{"compound": "CuAu-type In0.5Ga0.5As", "system": "complex formed by an As vacancy defect and a Zn-for-Ga substitution, In and Ga in alternate (001) planes (the real alloy is mostly random), charge 0, atom: As with 1 Zn at 2.39 Å, 1 Ga at 2.45 Å and 2 In at 2.61 Å, 2.4 Å from the defect", "method": "PBEsol ΔSCF on r2SCAN geometries", "remark": "such values missed their lab check; one k-point can split like atoms by about 0.3 eV", "As 3d binding energy shift with respect to the pristine bulk [eV]": -0.22}